DFT (r2SCAN) predicts that BaSrGaGe (Amm2) has a mean imaginary dielectric constant ε₂ due to interband transitions at wavelengths of 800 to 2500 nm of 11.